Compound	System	Theory	Remark	Result
amorphous In-Ga-Zn oxide (In:Ga:Zn = 1:1:2)	In atom (bonded to 6 O; 2.84 Å from the defect) at interstitial H (charge -1; as a hydroxyl; nearest metals Ga at 2.3 Å, Ga at 2.4 Å, In at 2.8 Å, In at 2.8 Å and Zn at 2.9 Å)	LAK on r2SCAN geometries	such values missed their lab check, which had only other elements; a learned potential made the glass; it may ionize in a larger cell; metals trap two of the electrons, and in HSE06 such forms are almost never as stable as charge +1; includes a lasting rearrangement of the glass	¹¹⁵In C_Q 312 MHz
In-Ga-Zn oxide (amorphous, 3:2:1 metal atomic ratio)	In atom (bonded to 6 O; 3.87 Å from the defect) at an O vacancy with one H 6.8 Å away (charge +1; as H on metal; the missing O was bonded to 2 In, 1 Ga and 1 Zn; the metals nearest to the vacant site are Zn at 1.9 Å, In at 1.9 Å, Ga at 2.3 Å, In at 2.5 Å and In at 3.4 Å)	LAK on r2SCAN geometries	such values missed their lab check, which had only other elements; a learned potential made the glass; includes a lasting rearrangement of the glass	¹¹⁵In C_Q -225 MHz
amorphous In-Zn oxide (In:Zn = 5:1)	In atom (bonded to 5 O; 2.58 Å from the defect) at interstitial H (charge +1; as a hydroxyl; nearest metals In at 2.6 Å, In at 2.6 Å, In at 2.6 Å, In at 2.8 Å and Zn at 2.8 Å)	r²SCAN	such values missed their lab check, which had only other elements; a learned potential made the glass; includes a lasting rearrangement of the glass	¹¹⁵In C_Q 127 MHz; ηQ 0.62
amorphous In-Ga-Zn oxide (In:Ga:Zn = 3:1:1)	In atom (bonded to 5 O; 3.74 Å from the defect) at interstitial H (charge -1; as a hydroxyl; nearest metals Zn at 2.6 Å, In at 2.9 Å, In at 2.9 Å, Ga at 3.0 Å and In at 3.1 Å)	HSE06 on r2SCAN geometries	such values missed their lab check, which had only other elements; a learned potential made the glass; it may ionize in a larger cell; metals trap two of the electrons, and in HSE06 such forms are almost never as stable as charge +1; the sign means little, as η is near 1	¹¹⁵In C_Q -231 MHz
amorphous In2O3	In atom (bonded to 6 O; 3.69 Å from the defect) at interstitial H (charge -1; as H on metal; nearest metals In at 1.9 Å, In at 2.8 Å, In at 2.8 Å, In at 3.1 Å and In at 3.5 Å)	HSE06 on r2SCAN geometries	such values missed their lab check, which had only other elements; a learned potential made the glass; usually not the lowest form at this charge; the sign means little, as η is near 1	¹¹⁵In C_Q 77 MHz
a-In-Ga-O (cation ratio In:Ga = 1:1)	In atom (bonded to 6 O; 3.88 Å from the defect) at an O vacancy (charge 0; the missing O was bonded to 1 In and 2 Ga; nearest metals In at 1.5 Å, Ga at 1.8 Å, Ga at 2.5 Å, Ga at 3.0 Å and Ga at 3.6 Å)	LAK on r2SCAN geometries	such values missed their lab check, which had only other elements; a learned potential made the glass	¹¹⁵In C_Q 230 MHz
a-In-Ga-O (cation ratio In:Ga = 1:2)	In atom (bonded to 6 O at 2.14 to 2.42 Å), quenched sample no. 8, free of defects	HSE06 on r2SCAN geometries	such values missed their lab check, which had only other elements; a learned potential made the glass; the sign means little, as η is near 1	¹¹⁵In C_Q -178 MHz
In-Ga-Zn oxide (amorphous, 2:1:3 metal atomic ratio)	In atom (bonded to 5 O; to 6 O without the defect; 3.55 Å from the defect) at interstitial H (charge -1; as a hydroxyl; nearest metals Zn at 2.5 Å, In at 2.7 Å, Zn at 2.7 Å, Zn at 2.8 Å and In at 3.1 Å)	LAK on r2SCAN geometries	such values missed their lab check, which had only other elements; a learned potential made the glass; metals trap two of the electrons, and in HSE06 such forms are almost never as stable as charge +1; includes a lasting rearrangement of the glass; the sign means little, as η is near 1	¹¹⁵In C_Q -219 MHz
a-In-Ga-O (cation ratio In:Ga = 2:1)	In atom (bonded to 6 O at 2.13 to 2.29 Å), quenched sample no. 6, free of defects	r²SCAN	such values missed their lab check, which had only other elements; a learned potential made the glass	¹¹⁵In C_Q -94 MHz; ηQ 0.76
amorphous In-Zn oxide (In:Zn = 1:2)	In atom (bonded to 5 O; 2.68 Å from the defect) (the lower in coupling of 2 such) at interstitial H (charge -1; as a hydroxyl; nearest metals Zn at 2.5 Å, Zn at 2.6 Å, Zn at 2.6 Å, In at 2.7 Å and In at 2.7 Å)	HSE06 on r2SCAN geometries	such values missed their lab check, which had only other elements; a learned potential made the glass; it may ionize in a larger cell; metals trap two of the electrons, and in HSE06 such forms are almost never as stable as charge +1; includes a lasting rearrangement of the glass	¹¹⁵In C_Q 263 MHz
In-Ga-Zn oxide (amorphous, 4:1:1 metal atomic ratio)	In atom (bonded to 6 O; to 5 O without the defect; 2.97 Å from the defect) at interstitial H (charge +1; as a hydroxyl; nearest metals Ga at 2.7 Å, Ga at 2.7 Å, In at 2.8 Å, In at 2.8 Å and In at 3.0 Å)	r²SCAN	such values missed their lab check, which had only other elements; a learned potential made the glass	¹¹⁵In C_Q -208 MHz; ηQ 0.60
amorphous In-Ga-Zn oxide (In:Ga:Zn = 4:2:3)	In atom (bonded to 5 O; 2.58 Å from the defect) at an O vacancy holding one H (charge -1; as H on metal; the missing O was bonded to 2 In and 1 Ga; nearest metals In at 1.8 Å, In at 1.8 Å, Ga at 2.1 Å, In at 3.1 Å and Ga at 3.2 Å)	r²SCAN	such values missed their lab check, which had only other elements; a learned potential made the glass; it may ionize in a larger cell; metals trap two of the electrons, and in HSE06 such forms are almost never as stable as charge +1	¹¹⁵In C_Q 187 MHz; ηQ 0.58
a-In-Ga-O (cation ratio In:Ga = 3:1)	In atom (bonded to 5 O; 3.46 Å from the defect) at an O vacancy holding one H (charge +1; as H on metal; the missing O was bonded to 4 In; nearest metals In at 2.2 Å, In at 2.4 Å, In at 2.6 Å, In at 2.7 Å and Ga at 2.9 Å)	HSE06 on r2SCAN geometries	such values missed their lab check, which had only other elements; a learned potential made the glass	¹¹⁵In C_Q -140 MHz
In-Ga-Zn oxide (amorphous, 2:1:1 metal atomic ratio)	In atom (bonded to 5 O; 2.69 Å from the defect) at interstitial H (charge +1; as a hydroxyl; nearest metals Zn at 2.6 Å, In at 2.7 Å, In at 3.0 Å, In at 3.0 Å and In at 3.0 Å)	HSE06 on r2SCAN geometries	such values missed their lab check, which had only other elements; a learned potential made the glass; includes a lasting rearrangement of the glass	¹¹⁵In C_Q 276 MHz
a-In-Zn-O (cation ratio In:Zn = 2:1)	In atom (bonded to 6 O; 2.77 Å from the defect) at interstitial H (charge -1; as a hydroxyl; nearest metals Zn at 2.4 Å, In at 2.8 Å, In at 2.9 Å, In at 3.0 Å and In at 3.1 Å)	HSE06 on r2SCAN geometries	such values missed their lab check, which had only other elements; a learned potential made the glass; metals trap two of the electrons, and in HSE06 such forms are almost never as stable as charge +1; the sign means little, as η is near 1	¹¹⁵In C_Q 302 MHz
In-Ga-Zn oxide (amorphous, 2:3:1 metal atomic ratio)	In atom (bonded to 5 O; 3.38 Å from the defect) at interstitial H (charge +1; as a hydroxyl; nearest metals Zn at 2.5 Å, In at 2.7 Å, Zn at 2.7 Å, In at 2.8 Å and Ga at 3.1 Å)	r²SCAN	such values missed their lab check, which had only other elements; a learned potential made the glass; includes a lasting rearrangement of the glass	¹¹⁵In C_Q 224 MHz; ηQ 0.76
amorphous InGaZnO4 quenched at 3 K/ps	In atom (bonded to 5 O at 2.09 to 2.20 Å), quenched sample no. 6, free of defects	r²SCAN	such values missed their lab check, which had only other elements; a learned potential made the glass	¹¹⁵In C_Q 296 MHz; ηQ 0.32
a-In-Zn-O (cation ratio In:Zn = 1:1)	In atom (bonded to 4 O; to 5 O without the defect; 2.40 Å from the defect) at an O vacancy holding one H (charge -1; as H on metal; the missing O was bonded to 1 In and 2 Zn; nearest metals Zn at 1.8 Å, In at 2.4 Å, Zn at 2.4 Å, In at 3.4 Å and Zn at 3.7 Å)	r²SCAN	such values missed their lab check, which had only other elements; a learned potential made the glass; it may ionize in a larger cell; metals trap two of the electrons, and in HSE06 such forms are almost never as stable as charge +1	¹¹⁵In C_Q 304 MHz; ηQ 0.40
In-Ga-Zn oxide (amorphous, 5:1:3 metal atomic ratio)	In atom (with a share of the trapped electrons; neighbours O at 2.08, 2.10, 2.14 and 2.25 Å; nearest metal In at 2.84 Å; 4.87 Å from the defect) at interstitial H (charge -1; as a hydroxyl; nearest metals In at 2.5 Å, In at 2.5 Å, Zn at 2.5 Å, In at 2.6 Å and In at 2.7 Å)	r²SCAN	such values missed their lab check, which had only other elements; a learned potential made the glass; it may ionize in a larger cell; metals trap two of the electrons, and in HSE06 such forms are almost never as stable as charge +1; includes a lasting rearrangement of the glass	¹¹⁵In C_Q -86 MHz; ηQ 0.67
amorphous In-Ga-Zn oxide (In:Ga:Zn = 10:1:1)	In atom (bonded to 5 O; 2.94 Å from the defect) at an O vacancy (charge +2; the missing O was bonded to 3 In and 1 Zn; nearest metals In at 2.0 Å, Zn at 2.2 Å, In at 2.2 Å, In at 2.9 Å and Zn at 3.1 Å)	r²SCAN	such values missed their lab check, which had only other elements; a learned potential made the glass; includes a lasting rearrangement of the glass	¹¹⁵In C_Q -197 MHz; ηQ 0.60